DFT results

When Pt_i in Si2CN4 (#41) is calculated with DD-RSH-CAM, the nearest-neighbour distance d_NN of Pt (neighbour: C), charge -3 is 1.97 angstrom and the nearest-neighbour distance d_NN of Pt (neighbour: C), charge -4 is 1.87 angstrom.